CdZn3Se3Te (P3m1); DFT (LDA); calculated electronic band gap 0.00 eV
CoNiTe2O2 (P4mm), +2.4% biaxial strain in the (001) plane, other dimensions held; DFT-PBEsol; calculated electronic band gap 0.00 eV
Ga2AlBSb4 (P3m1), -1% biaxial strain in the (0001) plane; DFT-PBEsol; calculated electronic band gap 0.00 eV
CsAcSe₂ (P6₃/mmc); DFT-HSE06; calculated electronic band gap 3.32 eV